Calculated properties

cubic AlP (110) grown on trigonal SrMg2As2 (0001) / r2SCAN+rVV10 / work of interfacial separation: 0.90 J/m2 / minimum interfacial distance: 2.45 Å / interfacial dipole energy: 1.57 eV
cubic GeTe (110) with a cubic InP (110) overlayer / r2SCAN+rVV10 with HSE06 band edges / valence-band edge of InP above that of GeTe: -1.24 eV / conduction-band edge of InP above that of GeTe: -0.14 eV
rhombohedral YOF (0001) with a monoclinic AlGa3N4 (010) [wurtzite (11-20)] overlayer / r2SCAN+rVV10 with HSE06 band edges / valence-band edge of AlGa3N4 above that of YOF: 2.01 eV / conduction-band edge of AlGa3N4 above that of YOF: -0.91 eV
As substituting for Si at the interface between Ti3SiC2(0001) and 4H-SiC(0001), 2D concentration of 3.05×10¹⁴ atoms per cm² / r²SCAN (remark: the reference site may not be converged; a lone dopant may differ; an idealized interface; this method failed its lab check on Si and Ge) / dopant segregation energy, 4H-SiC bulk to interface: -1.93 eV / E_seg (relative to bulk Ti3SiC2): 2.10 eV / energy of transferring the impurity from bulk 4H-SiC into bulk Ti3SiC2: -4.03 eV
hexagonal TaS2 (0001) grown on hexagonal ZrB2 (10-11) / r2SCAN+rVV10 / work of interfacial separation: 1.82 J/m2 / minimum interfacial distance: 1.94 Å / work function difference (TaS2 minus ZrB2): 2.04 eV
F_i at the TiC(111)/4H-SiC(000-1) interface, 2D concentration of 3.05×10¹⁴ atoms per cm² / r²SCAN (remark: a lone dopant may differ; an idealized interface; this method failed its lab check on Si and Ge) / relative energy of the interstitial in the interior of 4H-SiC (main interface site = 0): 1.76 eV / energy of an interstitial at the interface relative to the main interface site: 0.00 eV / relative energy of an interstitial in the bulk of TiC (main interface site as zero): 0.14 eV
La0.5Y0.5Ga0.25Sc0.75O3/LaScO3 heterojunction on a (001) La0.5Y0.5Ga0.25Sc0.75O3 substrate / a dielectric-dependent hybrid+SOC (remark: this method failed a lab check: barrier for electrons) / conduction-band edge of LaScO3 above that of La0.5Y0.5Ga0.25Sc0.75O3: -0.248 eV
Zr5Si3 on AlGaSb2(110) / r2SCAN with HSE06 band edges (remark: this method failed a lab check: a barrier's change between two contacts on one III–V crystal; this method failed a lab check: a barrier's change between two nitrides or other such compounds on Si or Ge) / n-SBH: 0.11 eV / p-SBH: 0.73 eV